Compound  Symmetry  Functional  Result
Ni$_{27}$AlSi$_{26}$  Pm$\bar{3}$m, No. 221  DFT (r2SCAN)  theoretical VBM–CBM gap 0.00 eV
Y$_{31}$NbAg$_{32}$  Im$\bar{3}$m, No. 229  DFT (LDA)  bulk modulus K 85 GPa